Calculated properties

1. LaScCu₄ [P6/mmm]: WC density of states within about 0.4 eV of the Fermi level 0.709 states/eV per atom
2. Al [I4/mmm], V substituting for Al, 1 in 36: PBEsol density of states within about 0.4 eV of the Fermi level 0.433 states/eV per atom
3. CrPt<sub>7</sub> [P-1, No. 2]: HSE06 density of states within about 0.4 eV of the Fermi level 0.729 states/eV per atom, spin polarisation near the Fermi level 33.07 %, largest spin moment on one atom 3.284 μB
4. ZrFeCo<sub>4</sub> [F-43m, No. 216], neutral point defect V<sub>Fe</sub>, 24 atoms/cell: PBEsol density of states within about 0.4 eV of the Fermi level 1.259 states/eV per atom, spin polarisation near the Fermi level -56.02 %, net spin moment of the cell 26.58 μB, largest spin moment on one atom 2.862 μB
5. MgScRh<sub>4</sub> [F-43m, No. 216], point defect Li<sub>Mg</sub>, 1 in every 4 substituted: r2SCAN density of states within about 0.4 eV of the Fermi level 0.821 states/eV per atom
6. La5Ag4Zn [P4/mmm]: PBEsol density of states within about 0.4 eV of the Fermi level 1.037 states/eV per atom
7. NbSn<sub>4</sub>S<sub>8</sub>Se<sub>2</sub> [P-3m1, No. 164], point defect Bi<sub>Sn</sub> (next to 3 S and 3 Se), 1 in every 16 substituted: rVV10 density of states within about 0.4 eV of the Fermi level 0.262 states/eV per atom
8. L12 MnPt<sub>3</sub> [Pm-3m, No. 221], point defect Co<sub>Mn</sub>, 1 in every 8 substituted: PBEsol (remark: doubtful) density of states within about 0.4 eV of the Fermi level 0.900 states/eV per atom